Calculated properties

CuZnSe2 [R3m] was studied in GGA-PBEsol, where its DOS near EF (about ±0.4 eV) equals 0.478 states/eV per atom. Within PBE+D3(BJ), CuSn4 [Ccce] (remark: doubtful: it includes the strain energy of another functional's geometry) is found to have a heat of formation of -0.02 eV per atom. A N-for-O substitution in SrBi2O6 [P-31m] (1 in 18) was studied in GGA-PBEsol, where its net spin magnetic moment per cell equals 0.999 μB. Within PBE+D4, the rocksalt LaSe(001) surface (18.3 Å film) is found to have a work function of 2.47 eV. Within GGA-PBE, TiMoC [P3m1] is found to have a DOS near EF (about ±0.2 eV) of 0.627 states/eV per atom, a mean Fermi velocity ⟨vF⟩ of 2.003 10⁵ m/s, an elastic stiffness c11 of 396.2 GPa, an elastic stiffness c12 of 148.3 GPa, an elastic stiffness c13 of 113.3 GPa and an elastic stiffness c33 of 394.7 GPa. Li2HgI4 [P-42m] was studied in GGA-PBE, where its heat of formation equals -0.94 eV per atom. A Mg-for-In substitution (site 2 of 2) in In2GaAl2N5 [R3m] (1 in 6) was studied in GGA-PBE (remark: doubtful), where its net spin magnetic moment per cell equals 0.000 μB and its largest atomic spin magnetic moment equals 0.000 μB. Neutral interstitial Al in SrAl2Si2 [P-3m1] (30-atom cell) was studied in GGA-PBE (remark: doubtful), where its DOS near EF (about ±0.4 eV) equals 0.188 states/eV per atom. A Cl-for-O substitution (site 1 of 2) in SrCa2Cu3O6 [P2/m] (1 in 12) was studied in PBE+D3, where its DOS near EF (about ±0.4 eV) equals 0.168 states/eV per atom. Within r²SCAN, a neutral missing Y atom (site 2 of 2) in YScAlN3 [P1] (24-atom cell) is found to have a calculated max. energy gap near EF of 0.522 eV and a calculated highest occupied to lowest unoccupied eigenvalue gap of 0.000 eV. the InAlO3(100) surface [C2/m] (18.9 Å film) was studied in GGA-PBEsol, where its calculated direct gap Eg,dir equals 2.579 eV. the Mn3Sn(0001) surface [P6_3/mmc] (4.2 Å film) was studied in GGA-PBE, where its total magnetic moment per atom equals 2.08 μB per atom.